Calculated properties

According to harmonic transition-state theory on RPBE//rev-vdW-DF2, the reaction Co(iPr-amd)* → Co* + iPr-amd* on Al/Co-terminated CoAl(110) (iPr-amd: N,N'-diisopropylacetamidinate) (remark: may include the slab's own magnetism; the program warned about an electronic state) has a lg(k_rev/s⁻¹) at 300 °C, site-normalised, unit coverages of 13.1.

At the harmonic transition-state theory on rev-vdW-DF2 level, the reaction Ni(CH2CHCH2)(Cp)* → Ni(cyclo[CCHCHCHCH])(CH2CHCH2)* + H* on Al/Ni-terminated NiAl(110) precovered with 3.2 I per nm² (0.94 nm² cell) (remark: this method missed its lab check on clean surfaces' barriers; the layer rearranges into a higher form than its reference, and a lower one may exist) shows a lg(k_rev/s⁻¹) at 300 °C, site-normalised, unit coverages of 1.7.

According to harmonic transition-state theory on rev-vdW-DF2, surface decomposition of SiBr2I2* to SiBr2I* + I* on the Si termination of tetragonal-phase MoSi2(112) (remark: this method missed its lab check on barriers) has a lg(k_rev/s⁻¹) at 300 °C, site-normalised, unit coverages of 3.9 and a reactive sticking coefficient at 300 °C (log10) of 0.0.

At the harmonic transition-state theory on RPBE//rev-vdW-DF2 level, Si2H6* → SiH3SiH2* + H* on Rh(111) precovered with 4.0 Cl/nm² (1.01 nm² cell) (remark: a bond is so stretched that an adsorbate may be little more than its pieces; an adsorbed state may be short-lived; the saddle is mainly another motion than the bond's breaking) shows a lg(k_rev/s⁻¹) at 300 °C, site-normalised, unit coverages of -9.9.

According to harmonic transition-state theory on RPBE//rev-vdW-DF2, the reaction CF2O* → CF2* + O* on Ir(111) has a lg(k_rev/s⁻¹) at 300 °C, site-normalised, unit coverages of 6.5 and a reactive sticking coefficient at 300 °C (log10) of -14.9.

At the harmonic transition-state theory on RPBE//rev-vdW-DF2 level, SiF2I* dissociation into SiFI* and F* on the Si-terminated C49-TiSi2(021) surface (a < c < b) shows a lg(k_rev/s⁻¹) at 300 °C, site-normalised, unit coverages of 6.8.

According to harmonic transition-state theory on RPBE//rev-vdW-DF2, AlHBr2* → AlHBr* + Br* on Mo(110) (remark: a bond is so stretched that an adsorbate may be little more than its pieces; the saddle is mainly another motion than the bond's breaking) has a lg(k_rev/s⁻¹) at 300 °C, site-normalised, unit coverages of 8.1.

According to harmonic transition-state theory on optB88-vdW//rev-vdW-DF2, the reaction NH* → H* + N* on Sc/Si-terminated ScSi(010) (axes c < a < b) (remark: the same calculation in rev-vdW-DF2 missed its lab check on barriers) has a lg(k_rev/s⁻¹) at 300 °C, site-normalised, unit coverages of 2.0.

According to harmonic transition-state theory on optB88-vdW//rev-vdW-DF2, the elementary step Ta(NH)Cl4(ad) → TaCl4(ad) + NH(ad) on ε-TaN(10-11) terminated by N atoms (remark: the same calculation in rev-vdW-DF2 missed its lab check on barriers; the barrier may be far too high, as the path may not begin at the reactant's lowest pose) has a lg(k_rev/s⁻¹) at 300 °C, site-normalised, unit coverages of -5.3.

At the harmonic transition-state theory on optB88-vdW//rev-vdW-DF2 level, the reaction SiI* → I* + Si* on Si-terminated NbSi2(10-12) (remark: the same calculation in rev-vdW-DF2 missed its lab check on barriers; the saddle is mainly another motion than the bond's breaking) shows a lg(k_rev/s⁻¹) at 300 °C, site-normalised, unit coverages of 6.0.

At the harmonic transition-state theory on r2SCAN+rVV10//rev-vdW-DF2 level, the dissociation step MoO(NH3)(ad) → MoO(ad) + NH3(ad) on β-Mo2N(001) with mixed Mo/N termination (remark: the same calculation in rev-vdW-DF2 missed its lab check on barriers; the program warned about an electronic state) shows a lg(k_rev/s⁻¹) at 300 °C, site-normalised, unit coverages of 4.8.

According to harmonic transition-state theory on RPBE//rev-vdW-DF2, the decomposition of surface-bound SiI3OH to surface-bound SiI3 and OH on silicon-terminated tetragonal WSi2(112) (remark: a lower path, on which other bonds change too, may exist; only an estimate, as no saddle converged; further bonds break past the saddle) has a lg(k_rev/s⁻¹) at 300 °C, site-normalised, unit coverages of -3.1 and a reactive sticking coefficient at 300 °C (log10) of -11.5.